[r2SCAN] Al1 C1 Ta2 in P63/mmc, hexagonal, Na hopping between interstitial positions: Na magnetic moment at the saddle point = 0 Bohr magnetons, relaxation volume ΔV_rel at the transition state = 16.5 Å3, shortest Na-Al interatomic distance at the saddle point = 2.40 Å, shortest Na-Ta interatomic distance at the saddle point = 2.65 Å